First-principles data

Crystal & Case & Theory & Result \\
\hline
alpha-gallium nitride & Cd$_{\mathrm{Ga}}$-Fe$_{\mathrm{Ga}}$ complex, charge 0, spin 2, about C1 symmetry & PBEsol on HSE06 geometries & net spin on all the Cd atoms 0.00 electrons; net spin on all the Fe atoms 3.22 electrons; net spin on all the Ga atoms 0.16 electrons; net spin on all the N atoms 0.62 electrons \\
rock-salt magnesium oxide & Cd$_{\mathrm{Mg}}$ defect, charge +1, spin 1/2, about D2h symmetry & HSE06 & net spin on all the Cd atoms 0.12 electrons; net spin on all the Mg atoms -0.01 electrons; net spin on all the O atoms 0.89 electrons \\